DFT results

| Formula | Space group | System | Theory | Volume [Å^3/atom] |
|---|---|---|---|---|
| tetragonal Ca1 Co1 Ge2 Ni1 | No. 119 | -3% biaxial strain in the (001) plane | DFT-PBEsol | 15.5 |